## Si, indium-chromium pair (In_Si–Cr_i), charge 0, spin 5/2, about C3v symmetry, nucleus: Cr with 9 Si at 2.50 to 2.81 Å and 1 In at 2.64 Å, part of the defect and with the most spin
PBEsol on HSE06 geometries results
remark: transition-metal guests' couplings missed their lab check; the orbital term is left out, and may be large
A_iso(⁵³Cr): 13.0 MHz
anisotropic hyperfine constant b of ⁵³Cr (A∥ = a + 2b): 0.06 MHz